r2SCAN run on Sc2Ge [No. 62] finished: density ρ = 4.47 g cm⁻³, energy relative to competing phases = 81 meV per atom, cohesive energy per atom = 4.71 eV/atom, DOS at the Fermi level = 0.44 per eV per atom
r2SCAN run on Ir2Si [No. 62] finished: density ρ = 16.98 g cm⁻³, energy relative to competing phases = 75 meV per atom, cohesive energy per atom = 6.80 eV/atom, DOS at the Fermi level = 0.45 per eV per atom; vs experiment: density = 17.066 g/cm³ (X-ray)
r2SCAN run on CsCl-type TiCo, spin polarization neglected finished: density ρ = 6.90 g cm⁻³, cohesive energy per atom = 4.95 eV/atom, DOS at the Fermi level = 1.413 per eV per atom
r2SCAN run on CsCl-type HfCo finished: density ρ = 12.39 g cm⁻³, energy relative to competing phases = -169 meV per atom, cohesive energy per atom = 5.96 eV/atom, DOS at the Fermi level = 0.38 per eV per atom